We ran r2SCAN on an O atom (bonded to 2 Ga and 1 Zn; 3.34 Å from the defect) at interstitial H (charge -1; as H on metal; nearest metals Zn at 1.6 Å, Zn at 1.7 Å, Ga at 3.7 Å, In at 3.8 Å and Zn at 3.9 Å) in amorphous InGaZnO4 of low density (4.75 g/cm³) (remark: not checked against measurements; a learned potential made the glass; usually not the lowest form at this charge; includes a lasting rearrangement of the glass; without the cell's charged background, about 0.2 eV higher per unit of positive charge; with the core hole its sign may differ) and found that its O 1s binding energy shift without final-state effects, relative to the O average in the defect-free film is 0.27 eV and its initial-state ΔBE(O 1s) vs. the same atom without the defect is 0.33 eV.